Sr3YMg4(001) slab (space group P4/mmm, tetragonal), top layer Sr, then Mg by r2SCAN meta-GGA -> vacuum work function 2.65 eV
Sc5TiZn6(001) slab (space group Cmmm, orthorhombic), top layer 3 Sc, then 3 Zn by r2SCAN meta-GGA -> vacuum work function 3.33 eV
C8H7Co2O6P (space group Cc, monoclinic) by r2SCAN+rVV10 -> exfoliation energy 13.3 meV/Å^2, exfoliation energy 11 meV per atom, monolayer ionization energy 4.43 eV, electron affinity of the monolayer 3.01 eV
HgZnTe2 (space group Pmc21), (100) surface, ending in HgTe over ZnTe, from the bulk band edges by HSE06 hybrid DFT -> EA 4.25 eV
ε-titanium monoxide(10-10) slab, top layer O, then Ti by r2SCAN meta-GGA -> surface energy γ 2.21 J/m^2
Cu3Au-type Pd3Sn(100) slab, top layer PdSn, then 2 Pd by r2SCAN meta-GGA -> vacuum work function 4.16 eV
Ba4Ru3O10 (space group Cmce) by r2SCAN meta-GGA -> E_above_hull 0.0 meV per atom, cohesive energy of the solid 5.43 eV/atom, density ρ 6.69 g/cm³
CsOH·3H2O(10-1) slab (space group P2_1/c, monoclinic), top layer H, then CsH by r2SCAN+rVV10 -> offset of occupied surface levels above the VB edge 0.38 eV, direction-averaged surface stress (tensile positive) 0.3 N/m